DFT results

r²SCAN run on PdAgCuS4 (Imma) finished: volumetric mass density = 5.158 g/cm3, average nearest-neighbor distance ⟨d_NN⟩ = 2.351 angstrom, lattice parameter along the a axis = 6.702 angstrom, lattice constant b = 7.098 angstrom, lattice constant c = 10.99 angstrom, average first-shell bond length around the S site = 2.382 angstrom
PBEsol run on Co8PtIr (P3m1) finished: volumetric mass density = 12.40 g/cm3, average nearest-neighbor distance ⟨d_NN⟩ = 2.443 angstrom, lattice parameter along the a axis = 2.568 angstrom, lattice constant c = 20.12 angstrom, average distance from the Pt site to its 12 nearest neighbors = 2.607 angstrom
r²SCAN run on TaMo6 (R-3m) finished: volumetric mass density = 11.27 g/cm3, average nearest-neighbor distance ⟨d_NN⟩ = 2.713 angstrom, lattice parameter along the a axis = 4.485 angstrom, lattice constant c = 19.19 angstrom, minimum nearest-neighbour distance for Mo = 2.691 angstrom
rev-vdW-DF2 run on VReSe2Te2 (P-6m2) finished: volumetric mass density = 7.878 g/cm3, average nearest-neighbor distance ⟨d_NN⟩ = 2.609 angstrom, lattice parameter along the a axis = 3.480 angstrom, lattice constant c = 13.07 angstrom, average distance from the V site to its 6 nearest neighbors = 2.679 angstrom
PBEsol run on LaCoAlGa (Cmc21) finished: volumetric mass density = 6.769 g/cm3, lattice parameter along the a axis = 4.166 angstrom, lattice constant c = 7.082 angstrom, average distance from the La site to its 13 nearest neighbors = 3.158 angstrom
r²SCAN run on Sr3Pd3Ga2Sn (Cm) finished: volumetric mass density = 6.619 g/cm3, average nearest-neighbor distance ⟨d_NN⟩ = 2.783 angstrom, lattice parameter along the a axis = 14.70 angstrom, lattice constant b = 8.838 angstrom, lattice constant c = 7.535 angstrom, angle between the a and c axes of the conventional cell = 120.5 degrees
r²SCAN run on YbFe2Ge2 (I4/mmm), no spin (remark: doubtful) finished: volumetric mass density = 9.064 g/cm3, average nearest-neighbor distance ⟨d_NN⟩ = 2.467 angstrom
r²SCAN run on pyrite-type GeN2, -0.5% biaxial strain in the (001) plane finished: volumetric mass density = 6.559 g/cm3, average nearest-neighbor distance ⟨d_NN⟩ = 1.637 angstrom, minimum distance from N to its nearest neighbors = 1.454 angstrom, longest center-to-vertex distance in the N coordination polyhedron = 1.454 angstrom, (001) out-of-plane strain = 0.240 %